- polar o-Hf0.5Zr0.5O2 with 3.12% of the cations replaced by Ca and 1.56% of the O sites left vacant as compensation, epitaxial constraint: polar phase (001), biaxial strain +1%, orientation of lowest energy for this phase, 1 SQS, Zr16Hf15CaO63: HSE06 on r2SCAN+rVV10 geometries (remark: not checked against measurements) theoretical VBM–CBM gap (counting any defect levels) 5.12 eV
- nitrogen-doped polar orthorhombic Hf0.5Zr0.5O2 (space group Pca2_1), N on 3.12% of anion sites, compensating V_O on 1.56% of O sites, all stresses relaxed to zero, one SQS model Hf16Zr16O61N2, homogeneous (not domain-wall) switching with polar and spacer layers swapped: HSE06 on r2SCAN+rVV10 geometries theoretical VBM–CBM gap (at the transition state) 4.45 eV
- tetragonal polymorph of ZrO2 (P42/nmc) with cerium replacing 6.25% of the host cations, epitaxial constraint: polar phase (001), biaxial strain -1%, orientation of lowest energy for this phase, 1 SQS, Zr30Ce2O64: HSE06 on r2SCAN+rVV10 geometries (remark: not checked against measurements) theoretical VBM–CBM gap (counting any defect levels) 4.32 eV
- Pca2₁ HfO2 with 6.25% Ce on the cation sites, epitaxial constraint: polar phase (111), biaxial strain 0%, orientation of lowest energy for this phase, 1 SQS, Hf30Ce2O64: DFT (r2SCAN) (remark: not checked against measurements) theoretical VBM–CBM gap (counting any defect levels) 2.33 eV
- polar o-Hf0.5Zr0.5O2 with 6.25% of the cations replaced by Sc and 1.56% of the O sites left vacant as compensation, epitaxial constraint: polar phase (111), biaxial strain +2%, orientation of lowest energy for this phase, 1 SQS, Hf15Zr15Sc2O63: HSE06 on r2SCAN+rVV10 geometries (remark: not checked against measurements) theoretical VBM–CBM gap (counting any defect levels) 5.06 eV
- polar o-Hf0.5Zr0.5O2 with 6.25% of the cations replaced by Al and 1.56% of the O sites left vacant as compensation, epitaxial constraint: polar phase (111), biaxial strain +2%, orientation of lowest energy for this phase, 1 SQS, Hf15Zr15Al2O63: DFT (r2SCAN) (remark: not checked against measurements) theoretical VBM–CBM gap (counting any defect levels) 4.01 eV
- wurtzite AlN with Mg on 4.17% of the cation sites and Ta on 2.08% of the cation sites, stress-free, one quasi-random Al45Mg2TaN48 cell: hybrid DFT (HSE06) (remark: this method missed its lab check) theoretical VBM–CBM gap (counting any defect levels) 4.38 eV
- KTaO3 in its ilmenite form, SG R-3, σij = 0: HSE06 on r2SCAN+rVV10 geometries (remark: not checked against measurements; the ilmenite-type cell's phonons weren't tested) theoretical VBM–CBM gap 6.27 eV
- wurtzite ZnO with 25% Cd on the cation sublattice, 0 GPa, Zn36Cd12O48 quasirandom supercell, single configuration: hybrid DFT (HSE06) (remark: this method missed its lab check) theoretical VBM–CBM gap (counting any defect levels) 2.00 eV
- wurtzite AlN with Zn on 18.8% of the cation sites and compensating vacancies on 6.25% of the N sites, stress-free, one quasi-random Al39Zn9N45 cell, lowest unconstrained path found for polarization reversal in 48 formula units: HSE06 on r2SCAN+rVV10 geometries theoretical VBM–CBM gap (at the transition state) 2.34 eV
- polar o-ZrO2 with 6.25% of the cations replaced by Al and 1.56% of the O sites left vacant as compensation, epitaxial constraint: polar phase (001), biaxial strain -2%, orientation of lowest energy for this phase, 1 SQS, Zr30Al2O63: HSE06 on r2SCAN+rVV10 geometries (remark: not checked against measurements) theoretical VBM–CBM gap (counting any defect levels) 5.14 eV
- wurtzite AlN with 16.7% Sc on the cation sublattice, stress-free, single Al40Sc8N48 special quasirandom structure, lowest-barrier path found without constraints for polarization reversal in 48 formula units: HSE06 on r2SCAN+rVV10 geometries theoretical VBM–CBM gap (at the transition state) 4.71 eV
- SrTiO3 [Cc]: DD-PBE0 on r2SCAN+rVV10 geometries (remark: its symmetry isn't settled) theoretical VBM–CBM gap 3.42 eV; vs experimental value: SrTiO3 (cubic perovskite, Pm-3m): band gap 3.2 eV
- wurtzite-structure AlN containing 4.17 at.% calcium and 2.08 at.% tantalum relative to total cations, zero stress, single Al45Ca2TaN48 SQS, homogeneous polarization switching via the nonpolar h-BN-like phase: HSE06 on r2SCAN+rVV10 geometries theoretical VBM–CBM gap (at the transition state) 3.30 eV
- (Al + Sb)-doped rutile TiO2 (8-f.u. cell, Ti sites substituted with 1 Al and 1 Sb), Imm2 symmetry, lowest in energy of the configurations tested, relaxed at zero stress: DD-PBE0 on r2SCAN+rVV10 geometries (remark: not checked against measurements) theoretical VBM–CBM gap 3.30 eV
- polar orthorhombic (Pca21) ZrO2 with Si on 6.25% of the cation sites, with the dopants filling adjacent cation planes in turn, normal to the polar phase's c axis, stress-free, Zr30Si2O64 cell: HSE06 on r2SCAN+rVV10 geometries (remark: not checked against measurements) theoretical VBM–CBM gap (counting any defect levels) 5.24 eV
- perovskite SrTiO3 with 4 Ti replaced by Sn in a supercell of 8 formula units, one quasi-random cell, stress-free, space group Cc: HSE06 on r2SCAN+rVV10 geometries (remark: not checked against measurements) theoretical VBM–CBM gap 4.33 eV
- HfO2:La,Ta (3.12 and 3.12 cat%, respectively) in the monoclinic P21/c phase, 0 GPa, Hf30LaTaO64 quasirandom supercell, single configuration: HSE06 on r2SCAN+rVV10 geometries (remark: not checked against measurements) theoretical VBM–CBM gap (counting any defect levels) 5.26 eV
- polar o-ZrO2 with 6.25% of the cations replaced by Sc and 1.56% of the O sites left vacant as compensation, (111) film, +3% biaxial strain, one Zr30Sc2O63 SQS, lowest-barrier unconstrained switching path found, 32 f.u.: HSE06 on r2SCAN+rVV10 geometries (remark: the polar phase is strongly distorted) theoretical VBM–CBM gap (at the transition state) 5.19 eV
- polar orthorhombic (Pca21) ZrO2 with Ti on 18.8% of the cation sites, stress-free, one quasi-random Zr26Ti6O64 cell: DFT (PBEsol) (remark: not checked against measurements) theoretical VBM–CBM gap (counting any defect levels) 2.78 eV
- tetragonal polymorph of ZrO2 (P42/nmc) with titanium replacing 6.25% of the host cations, epitaxial constraint: polar phase (111), biaxial strain -1%, orientation of lowest energy for this phase, 1 SQS, Zr30Ti2O64: HSE06 on r2SCAN+rVV10 geometries (remark: not checked against measurements) theoretical VBM–CBM gap (counting any defect levels) 5.12 eV
- wurtzite GaN with 4.17% of the anions replaced by P, no external stress, supercell composition Ga48P2N46: r2SCAN+rVV10 (remark: the same calculation in HSE06 missed its lab check) theoretical VBM–CBM gap (counting any defect levels) 2.02 eV
- perovskite SrTiO3 with 1 Zn for Ti and 2 Nb for Ti in 8 formula units, lowest arrangement found, stress-free, space group P1: HSE06 on r2SCAN+rVV10 geometries (remark: not checked against measurements; functionals give different space groups) theoretical VBM–CBM gap 3.02 eV
- wurtzite AlN with Cr on 50% of the cation sites, stress-free, one quasi-random Al24Cr24N48 cell: DFT (PBEsol) (remark: the same calculation in HSE06 missed its lab check; an electronic state is unsure; a structure has almost no gap, so the k-mesh may be too coarse) theoretical VBM–CBM gap (counting any defect levels) 0.00 eV
- hexagonal AlN (layered, sheets fixed flat) with an average Sc cation-site occupancy of 25% and the dopants in successively filled adjacent layers perpendicular to c, no external stress, supercell composition Al36Sc12N48: DFT (r2SCAN) (remark: the same calculation in HSE06 missed its lab check) theoretical VBM–CBM gap (counting any defect levels) 3.09 eV
- HfO2 with the monoclinic P21/c structure, Gd acceptors on 6.25% of the cation sublattice, O-site vacancies (1.56%) providing charge compensation, epitaxial constraint: polar phase (111), biaxial strain +2%, orientation of lowest energy for this phase, 1 SQS, Hf30Gd2O63: HSE06 on r2SCAN+rVV10 geometries (remark: not checked against measurements; 4f levels left out) theoretical VBM–CBM gap (counting any defect levels) 5.35 eV
- Ge-substituted α-PbO2-type TiO2 (1 Ge_Ti per 8 f.u.), zero-stress equilibrium geometry, C2 symmetry: HSE06 on r2SCAN+rVV10 geometries (remark: not checked against measurements; the α-PbO2-type cell's phonons weren't tested) theoretical VBM–CBM gap 3.91 eV
- wurtzite ZnO with 8.33% Be on the cation sublattice, (0001) film, biaxial strain ε = 0%, one quasi-random cation arrangement in a Zn44Be4O48 cell: DFT (r2SCAN) (remark: the same calculation in HSE06 missed its lab check) theoretical VBM–CBM gap (counting any defect levels) 1.51 eV
- tetragonal (P42/nmc) phase of HfO2 doped with In on 18.8% of cation sites, with 4.69% of the O sites vacant for charge compensation, 0 GPa, Hf26In6O61 quasirandom supercell, single configuration: DFT (r2SCAN) (remark: not checked against measurements; the tetragonal cell is distorted, and is tetragonal only on average) theoretical VBM–CBM gap (counting any defect levels) 3.60 eV
- Al-substituted rutile TiO2 with interstitial lithium (8-f.u. supercell, 2 Al_Ti, 2 Li_i), lowest in energy of the arrangements tried, cell shape and volume relaxed, space group C2: DD-PBE0 on r2SCAN+rVV10 geometries (remark: not checked against measurements) theoretical VBM–CBM gap 3.97 eV
- polar orthorhombic (Pca21) ZrO2 with Ca on 6.25% of the cation sites and compensating vacancies on 3.12% of the O sites, stress-free, one quasi-random Zr30Ca2O62 cell, lowest unconstrained path found for polarization reversal in 32 formula units: HSE06 on r2SCAN+rVV10 geometries (remark: the polar phase is strongly distorted) theoretical VBM–CBM gap (at the transition state) 5.17 eV
- antipolar orthorhombic (Pbca) ZrO2 where Ca occupies 3.12% of the cation sites and the O sublattice has 1.56% compensating and 1.56% uncompensated vacancies, 0 GPa, Zr31CaO62 quasirandom supercell, single configuration: HSE06 on r2SCAN+rVV10 geometries (remark: not checked against measurements) theoretical VBM–CBM gap (counting any defect levels) 2.31 eV